Simulation summary

compound, system, theory, remark, result
WSe2 6-layer with stacking sequence AbA/BcB/AbA/CaC/BcB/CaC, "registry given bottom first, anions in caps", optB86b-vdW, not checked against measurements, mean electrostatic potential at the atomic positions in layer 2 referenced to that in layer 1 (bottom layer counted first) -39.3 mV; mean electrostatic potential at the atomic positions in layer 3 referenced to that in layer 2 (bottom layer counted first) 49.0 mV; mean electrostatic potential at the atomic positions in layer 4 referenced to that in layer 3 (bottom layer counted first) 50.7 mV; mean electrostatic potential at the atomic positions in layer 5 referenced to that in layer 4 (bottom layer counted first) 49.6 mV; mean electrostatic potential at the atomic positions in layer 6 referenced to that in layer 5 (bottom layer counted first) -57.5 mV
WS2 (6 layers) in stacking configuration AbA→BcB→CaC→AbA→BcB→AbA, "registry given bottom first, anions in caps", optB86b-vdW, not checked against measurements, mean electrostatic potential at the atomic positions in layer 2 referenced to that in layer 1 (bottom layer counted first) -49.6 mV; mean electrostatic potential at the atomic positions in layer 3 referenced to that in layer 2 (bottom layer counted first) -57.5 mV; mean electrostatic potential at the atomic positions in layer 4 referenced to that in layer 3 (bottom layer counted first) -57.7 mV; mean electrostatic potential at the atomic positions in layer 5 referenced to that in layer 4 (bottom layer counted first) -56.9 mV; mean electrostatic potential at the atomic positions in layer 6 referenced to that in layer 5 (bottom layer counted first) 48.8 mV
5-layer MoSe2 in AbA BcB CaC BcB AbA stacking, "registry given bottom first, anions in caps", HSE06 on r2SCAN+rVV10 geometries, not checked against measurements, mean electrostatic potential at the atomic positions in layer 2 referenced to that in layer 1 (bottom layer counted first) -38.9 mV; mean electrostatic potential at the atomic positions in layer 3 referenced to that in layer 2 (bottom layer counted first) -46.3 mV; mean electrostatic potential at the atomic positions in layer 4 referenced to that in layer 3 (bottom layer counted first) 46.3 mV; mean electrostatic potential at the atomic positions in layer 5 referenced to that in layer 4 (bottom layer counted first) 38.9 mV